Calculated properties

## rutile TiO2 with 1 In for Ti and 1 interstitial H in 8 formula units, lowest arrangement found, stress-free, space group P1, the ideal rutile cell's axes a ≤ b
PBEsol results
remark: the same calculation in PBEsol on the r2SCAN+rVV10 structure missed its lab check
optical relative permittivity parallel to a: 6.45
electronic dielectric constant ε∞ along b: 6.46
c-axis electronic dielectric constant: 7.34

## Zn/F co-substituted rutile TiO₂ (1 Ti-site Zn and 2 O-site F per 8 f.u.), lowest-energy configuration found, zero stress, space group C2/m, axes of the ideal rutile cell with a ≤ b
PBEsol results
remark: the same calculation in PBEsol on the r2SCAN+rVV10 structure missed its lab check
optical relative permittivity parallel to a: 6.15
electronic dielectric constant ε∞ along b: 6.15
c-axis electronic dielectric constant: 7.36

## Ruddlesden-Popper Sr2TiO4, (001) film at +2% biaxial strain, space group I4/mmm, the ideal Ruddlesden-Popper cell's axes a ≤ b
PBEsol on r²SCAN+rVV10 geometries results
remark: this method missed its lab check
optical relative permittivity parallel to a: 5.07
electronic dielectric constant ε∞ along b: 5.07
c-axis electronic dielectric constant: 4.84

## Ba-substituted perovskite SrTiO₃ (2 Ba on Sr sites per 8 formula units), one quasirandom supercell, relaxed to zero stress, Cm, pseudocubic axes chosen so that a ≤ b ≤ c
LDA results
remark: the same calculation in PBEsol on the r2SCAN+rVV10 structure missed its lab check; its symmetry isn't settled
optical relative permittivity parallel to a: 6.35
electronic dielectric constant ε∞ along b: 6.32
c-axis electronic dielectric constant: 6.32

## Zr-substituted perovskite BaTiO₃ (6 Zr on Ti sites per 8 formula units), single SQS, zero stress, space group P4mm, pseudocubic axes a ≤ b ≤ c
PBEsol on r²SCAN+rVV10 geometries results
remark: this method missed its lab check; its symmetry isn't settled
optical relative permittivity parallel to a: 5.19
electronic dielectric constant ε∞ along b: 5.19
c-axis electronic dielectric constant: 5.01

## superlattice of alternating (001) layers of perovskite SrTiO₃ and BaZrO₃, 1 and 1 cation planes in turn, stress-free, space group Pc, pseudocubic axes a ≤ b
PBEsol results
remark: the same calculation in PBEsol on the r2SCAN+rVV10 structure missed its lab check
optical relative permittivity parallel to a: 5.12
electronic dielectric constant ε∞ along b: 5.12
c-axis electronic dielectric constant: 5.38

## SrTiO₃ with the perovskite structure, (111) film clamped to the lattice of CaRuO3, space group P-1, pseudocubic axes a ≤ b ≤ c
LDA results
remark: the same calculation in PBEsol on the r2SCAN+rVV10 structure missed its lab check
optical relative permittivity parallel to a: 6.30
electronic dielectric constant ε∞ along b: 6.31
c-axis electronic dielectric constant: 6.31

## perovskite SrTiO3 with 1 La for Sr and 1 Al for Ti in 8 formula units, one quasi-random cell, stress-free, space group P1, pseudocubic axes a ≤ b ≤ c
PBEsol results
remark: the same calculation in PBEsol on the r2SCAN+rVV10 structure missed its lab check
optical relative permittivity parallel to a: 5.93
electronic dielectric constant ε∞ along b: 5.97
c-axis electronic dielectric constant: 5.98

## CaGeO₃ with the perovskite structure, orthorhombic Pnma, fully relaxed, pseudocubic setting with a ≤ b ≤ c
PBEsol on r²SCAN+rVV10 geometries results
remark: this method missed its lab check
optical relative permittivity parallel to a: 4.46
electronic dielectric constant ε∞ along b: 4.49
c-axis electronic dielectric constant: 4.49

## anatase TiO2 with 1 Sc for Ti and 1 interstitial Li in 8 formula units, lowest arrangement found, stress-free, space group P1, the ideal anatase cell's axes a ≤ b
PBEsol results
remark: the same calculation in PBEsol on the r2SCAN+rVV10 structure missed its lab check; functionals give different space groups
optical relative permittivity parallel to a: 6.38
electronic dielectric constant ε∞ along b: 6.29
c-axis electronic dielectric constant: 5.80

## LaAlO₃ with the perovskite structure, film orientation: (111), biaxial strain: 0%, SG: C2/c, axes: pseudocubic, a ≤ b ≤ c
PBEsol results
remark: the same calculation in PBEsol on the r2SCAN+rVV10 structure missed its lab check
optical relative permittivity parallel to a: 4.72
electronic dielectric constant ε∞ along b: 4.79
c-axis electronic dielectric constant: 4.79

## SrTiO₃ (perovskite, 8 f.u. cell, 6 La in place of Sr, 6 Al in place of Ti), one quasi-random cell, stress-free, space group Ama2, pseudocubic axes a ≤ b ≤ c
LDA results
remark: the same calculation in PBEsol on the r2SCAN+rVV10 structure missed its lab check
optical relative permittivity parallel to a: 5.01
electronic dielectric constant ε∞ along b: 4.98
c-axis electronic dielectric constant: 4.98

## rutile TiO2, (110) film strained 50% of the way to the lattice of MoO2, space group Imma, the ideal rutile cell's axes a ≤ b
LDA results
remark: the same calculation in PBEsol on the r2SCAN+rVV10 structure missed its lab check
optical relative permittivity parallel to a: 6.94
electronic dielectric constant ε∞ along b: 6.94
c-axis electronic dielectric constant: 8.65

## 8-formula-unit anatase TiO₂ supercell with 6 Zr substituted for Ti, single SQS, zero stress, space group P-1, ideal anatase axes with a ≤ b
PBEsol on r²SCAN+rVV10 geometries results
remark: this method missed its lab check
optical relative permittivity parallel to a: 5.06
electronic dielectric constant ε∞ along b: 5.09
c-axis electronic dielectric constant: 4.72

## Zr-substituted perovskite SrTiO₃ (6 Zr on Ti sites per 8 formula units), one quasirandom arrangement, vanishing stress tensor, sp. gr. P21, pseudocubic directions labeled so that a ≤ b ≤ c
LDA results
remark: the same calculation in PBEsol on the r2SCAN+rVV10 structure missed its lab check
optical relative permittivity parallel to a: 4.96
electronic dielectric constant ε∞ along b: 4.98
c-axis electronic dielectric constant: 4.84

## TiO₂ (anatase, 8 f.u.) with Ti partially replaced by 4 Sc and 4 Ta, lowest-energy configuration found, relaxed to zero stress, space group P2/c, parent anatase axes with a ≤ b
PBEsol on r²SCAN+rVV10 geometries results
remark: this method missed its lab check
optical relative permittivity parallel to a: 4.61
electronic dielectric constant ε∞ along b: 4.61
c-axis electronic dielectric constant: 4.48

## SrHfO₃ perovskite (2 N_O + 1 O vacancy per 8 f.u.), lowest-energy configuration found, zero stress, space group P1, pseudocubic axes with a ≤ b ≤ c
PBEsol results
remark: the same calculation in PBEsol on the r2SCAN+rVV10 structure missed its lab check
optical relative permittivity parallel to a: 4.53
electronic dielectric constant ε∞ along b: 4.71
c-axis electronic dielectric constant: 4.77

## 8-formula-unit anatase TiO₂ supercell with 1 Hf substituted for Ti, P-42m, cell relaxed at zero pressure, axes as in ideal anatase with a ≤ b
PBEsol results
remark: the same calculation in PBEsol on the r2SCAN+rVV10 structure missed its lab check
optical relative permittivity parallel to a: 6.49
electronic dielectric constant ε∞ along b: 6.49
c-axis electronic dielectric constant: 5.90

## perovskite SrTiO₃ with 1 Y and 1 Nb both substituting for Ti per 4 formula units, lowest-energy configuration found, zero stress, space group P1, pseudocubic axes with a ≤ b ≤ c
LDA results
remark: the same calculation in PBEsol on the r2SCAN+rVV10 structure missed its lab check
optical relative permittivity parallel to a: 5.13
electronic dielectric constant ε∞ along b: 5.14
c-axis electronic dielectric constant: 5.17

## rutile TiO2, (100) film clamped to the lattice of RhO2, space group Pnn2, the ideal rutile cell's axes
PBEsol on r²SCAN+rVV10 geometries results
remark: this method missed its lab check
optical relative permittivity parallel to a: 7.60
electronic dielectric constant ε∞ along b: 7.42
c-axis electronic dielectric constant: 8.07

## Er-doped rutile TiO₂ with 2 Er replacing Ti and 1 O vacancy per 8 formula units, most stable configuration found, fully relaxed cell, orthorhombic Imm2, parent rutile axes with a ≤ b
PBEsol results
remark: the same calculation in PBEsol on the r2SCAN+rVV10 structure missed its lab check
optical relative permittivity parallel to a: 5.37
electronic dielectric constant ε∞ along b: 5.37
c-axis electronic dielectric constant: 5.95

## TiO₂ (anatase, 8 f.u.) with Ti partially replaced by 2 Ga and 2 Sb, minimum-energy configuration among those examined, symmetry P2, at zero applied stress, ideal anatase axes ordered a ≤ b
LDA results
remark: the same calculation in PBEsol on the r2SCAN+rVV10 structure missed its lab check
optical relative permittivity parallel to a: 5.09
electronic dielectric constant ε∞ along b: 5.09
c-axis electronic dielectric constant: 5.15

## BaTiO₃ with the perovskite structure, space group R3m, zero stress, pseudocubic axes with a ≤ b ≤ c
PBEsol on r²SCAN+rVV10 geometries results
remark: this method missed its lab check
optical relative permittivity parallel to a: 5.93
electronic dielectric constant ε∞ along b: 5.93
c-axis electronic dielectric constant: 5.94

## anatase-phase TiO₂ with 1 Ti replaced by Y and 1 O replaced by F in a cell of 16 formula units, lowest-energy config. found, stress = 0, SG Pm, ideal anatase axes a ≤ b
PBEsol results
remark: the same calculation in PBEsol on the r2SCAN+rVV10 structure missed its lab check
optical relative permittivity parallel to a: 6.29
electronic dielectric constant ε∞ along b: 6.47
c-axis electronic dielectric constant: 5.93